DFT results

r2SCAN meta-GGA predicts that W8Fe in I4/mmm has an abs(m_spin) on Fe (SOC) of 2.72 Bohr magnetons.

r2SCAN meta-GGA predicts that Ir2VTe6 in C2/m has an abs(m_spin) on V (SOC) of 2.12 Bohr magnetons.

r2SCAN+rVV10 gives CsNiThSe3 in P-1 an abs(m_spin) on Ni (SOC) of 0.90 Bohr magnetons.

r2SCAN+U gives Mg2TaMoO6 in R3 an abs(m_spin) on Mo (SOC) of 1.73 Bohr magnetons.